| formula | symmetry | method | remark | result |
|---|---|---|---|---|
| Ca4Bi2O | P21/m | r²SCAN+rVV10 | - | single-crystal elastic constant C46 3.4 GPa |
| V6O11F | C2 | r²SCAN+U | - | single-crystal elastic constant C44 87.7 GPa; single-crystal elastic constant C55 120 GPa; single-crystal elastic constant C66 87.8 GPa; single-crystal elastic constant C15 -29.6 GPa; single-crystal elastic constant C25 36.8 GPa; single-crystal elastic constant C35 -40.5 GPa |
| NaSbP2S6 | P2_1 | DFT-r2SCAN | - | single-crystal elastic constant C46 1.6 GPa |
| AgP10 | P-1 | r²SCAN+rVV10 | - | single-crystal elastic constant C11 47.6 GPa; single-crystal elastic constant C12 11.2 GPa; single-crystal elastic constant C13 6.5 GPa; single-crystal elastic constant C22 50.1 GPa; single-crystal elastic constant C23 29.0 GPa; single-crystal elastic constant C33 103 GPa |
| Ru3PtGa4 | Pmmm | DFT-r2SCAN | - | single-crystal elastic constant C44 113 GPa; single-crystal elastic constant C55 93.5 GPa; single-crystal elastic constant C66 107 GPa |
| Na4Ni7(PO4)6 | Cm | r²SCAN+U | - | single-crystal elastic constant C44 25.4 GPa; single-crystal elastic constant C55 32.7 GPa; single-crystal elastic constant C66 51.8 GPa; single-crystal elastic constant C15 -13.9 GPa; single-crystal elastic constant C25 -2.3 GPa; single-crystal elastic constant C35 -19.7 GPa |
| AgInSbS4 | Imma | DFT-r2SCAN | - | single-crystal elastic constant C44 29.5 GPa; single-crystal elastic constant C55 20.5 GPa; single-crystal elastic constant C66 9.6 GPa |
| YAg2ScSe4 | P2/m | DFT-r2SCAN | - | single-crystal elastic constant C44 32.4 GPa; single-crystal elastic constant C55 15.5 GPa; single-crystal elastic constant C66 7.9 GPa; single-crystal elastic constant C15 5.1 GPa; single-crystal elastic constant C25 2.9 GPa; single-crystal elastic constant C35 -14.1 GPa |
| CrB-type ZrAl | - | DFT-r2SCAN | - | single-crystal elastic constant C44 72.3 GPa; single-crystal elastic constant C55 128 GPa; single-crystal elastic constant C66 66.1 GPa |
| MgAg4P2 | R-3m | DFT-r2SCAN | elastically unstable | single-crystal elastic constant C11 99.0 GPa; single-crystal elastic constant C12 127 GPa; single-crystal elastic constant C13 59.4 GPa; single-crystal elastic constant C33 86.8 GPa; single-crystal elastic constant C44 8.4 GPa; single-crystal elastic constant C14 -7.5 GPa |
| Y5Al4 | C2/m | DFT-r2SCAN | - | single-crystal elastic constant C11 95.5 GPa; single-crystal elastic constant C12 46.8 GPa; single-crystal elastic constant C13 31.9 GPa; single-crystal elastic constant C22 102 GPa; single-crystal elastic constant C23 43.9 GPa; single-crystal elastic constant C33 109 GPa |
| MnZr2S4 | C2/m | DFT-r2SCAN | - | single-crystal elastic constant C46 -11.6 GPa |
| ScZrTaO6 | P42nm | DFT-r2SCAN | - | single-crystal elastic constant C11 270 GPa; single-crystal elastic constant C12 186 GPa; single-crystal elastic constant C13 145 GPa; single-crystal elastic constant C33 461 GPa; single-crystal elastic constant C44 98.9 GPa; single-crystal elastic constant C66 203 GPa |
| YBi(PO4)2 | I-4m2 | DFT-r2SCAN | - | single-crystal elastic constant C11 241 GPa; single-crystal elastic constant C12 35.0 GPa; single-crystal elastic constant C13 97.5 GPa; single-crystal elastic constant C33 357 GPa; single-crystal elastic constant C44 54.5 GPa; single-crystal elastic constant C66 10.9 GPa |
| Hf2Co3Al | P6_3/mmc | DFT-r2SCAN | - | single-crystal elastic constant C11 315 GPa; single-crystal elastic constant C12 76.0 GPa; single-crystal elastic constant C13 90.8 GPa; single-crystal elastic constant C33 265 GPa; single-crystal elastic constant C44 40.6 GPa |
| SrCaMg2Sn2 | P3m1 | DFT-r2SCAN | - | single-crystal elastic constant C11 91.8 GPa; single-crystal elastic constant C12 26.7 GPa; single-crystal elastic constant C13 20.9 GPa; single-crystal elastic constant C33 47.0 GPa; single-crystal elastic constant C44 36.8 GPa; single-crystal elastic constant C14 2.7 GPa |
| Mn2GaAl | Pmmm | DFT-r2SCAN | - | single-crystal elastic constant C11 212 GPa; single-crystal elastic constant C12 73.5 GPa; single-crystal elastic constant C13 34.0 GPa; single-crystal elastic constant C22 132 GPa; single-crystal elastic constant C23 73.8 GPa; single-crystal elastic constant C33 213 GPa |
| Y8SiAs3Te4 | R-3m | r²SCAN+rVV10 | - | single-crystal elastic constant C11 134 GPa; single-crystal elastic constant C12 35.6 GPa; single-crystal elastic constant C13 50.4 GPa; single-crystal elastic constant C33 117 GPa; single-crystal elastic constant C44 61.4 GPa; single-crystal elastic constant C14 -20.8 GPa |
| Cr2RhIr | Cmmm | DFT-r2SCAN | - | single-crystal elastic constant C11 392 GPa; single-crystal elastic constant C12 164 GPa; single-crystal elastic constant C13 60.6 GPa; single-crystal elastic constant C22 293 GPa; single-crystal elastic constant C23 168 GPa; single-crystal elastic constant C33 395 GPa |
| Mg3Mn5O4(BO3)4 | P1 | r²SCAN+U | - | single-crystal elastic constant C44 87.7 GPa; single-crystal elastic constant C55 43.7 GPa; single-crystal elastic constant C66 45.3 GPa; single-crystal elastic constant C14 1.3 GPa; single-crystal elastic constant C15 -12.3 GPa; single-crystal elastic constant C16 0.0 GPa |
| C12H14N6O | Cc | r²SCAN+rVV10 | - | single-crystal elastic constant C44 3.6 GPa; single-crystal elastic constant C55 3.6 GPa; single-crystal elastic constant C66 2.8 GPa; single-crystal elastic constant C15 2.2 GPa; single-crystal elastic constant C25 0.0 GPa; single-crystal elastic constant C35 -0.1 GPa |
| Y2NiGa2 | C2/m | DFT-r2SCAN | - | single-crystal elastic constant C44 44.9 GPa; single-crystal elastic constant C55 47.3 GPa; single-crystal elastic constant C66 38.4 GPa; single-crystal elastic constant C15 -11.8 GPa; single-crystal elastic constant C25 14.5 GPa; single-crystal elastic constant C35 -4.1 GPa |
| K3GeTe3 | C2/c | r²SCAN+rVV10 | - | single-crystal elastic constant C44 6.3 GPa; single-crystal elastic constant C55 12.7 GPa; single-crystal elastic constant C66 13.0 GPa; single-crystal elastic constant C15 -2.7 GPa; single-crystal elastic constant C25 2.7 GPa; single-crystal elastic constant C35 -1.5 GPa |
| La2B3C2 | P2/m | DFT-r2SCAN | - | single-crystal elastic constant C46 -7.4 GPa |
| Hf4ZrRh5 | P4/mmm | DFT-r2SCAN | elastically unstable | single-crystal elastic constant C11 180 GPa; single-crystal elastic constant C12 194 GPa; single-crystal elastic constant C13 153 GPa; single-crystal elastic constant C33 240 GPa; single-crystal elastic constant C44 40.4 GPa; single-crystal elastic constant C66 54.3 GPa |
| C5H5BF3NO | P-1 | r²SCAN+rVV10 | - | single-crystal elastic constant C24 -0.4 GPa; single-crystal elastic constant C25 0.6 GPa; single-crystal elastic constant C26 -10.0 GPa; single-crystal elastic constant C34 0.9 GPa; single-crystal elastic constant C35 -1.2 GPa; single-crystal elastic constant C36 2.2 GPa |
| C19H24Cl2N2O9 | P1 | r²SCAN+rVV10 | - | single-crystal elastic constant C24 -3.2 GPa; single-crystal elastic constant C25 -1.4 GPa; single-crystal elastic constant C26 1.0 GPa; single-crystal elastic constant C34 -3.3 GPa; single-crystal elastic constant C35 -2.9 GPa; single-crystal elastic constant C36 0.2 GPa |
| YAu4Si2 | Cmmm | DFT-r2SCAN | - | single-crystal elastic constant C44 45.4 GPa; single-crystal elastic constant C55 16.6 GPa; single-crystal elastic constant C66 40.5 GPa |
| CaCoTeO6 | Cc | r²SCAN+U | - | single-crystal elastic constant C46 14.4 GPa |
| La6CrSn2S14 | P1 | DFT-r2SCAN | - | single-crystal elastic constant C11 69.3 GPa; single-crystal elastic constant C12 46.1 GPa; single-crystal elastic constant C13 48.0 GPa; single-crystal elastic constant C22 97.8 GPa; single-crystal elastic constant C23 36.8 GPa; single-crystal elastic constant C33 100 GPa |
| C18H14N4 | P-1 | r²SCAN+rVV10 | - | single-crystal elastic constant C44 4.9 GPa; single-crystal elastic constant C55 13.2 GPa; single-crystal elastic constant C66 12.3 GPa; single-crystal elastic constant C14 4.5 GPa; single-crystal elastic constant C15 7.4 GPa; single-crystal elastic constant C16 7.6 GPa |
| Y3PdSn3 | C2/m | DFT-r2SCAN | - | single-crystal elastic constant C11 145 GPa; single-crystal elastic constant C12 50.9 GPa; single-crystal elastic constant C13 36.1 GPa; single-crystal elastic constant C22 125 GPa; single-crystal elastic constant C23 68.5 GPa; single-crystal elastic constant C33 130 GPa |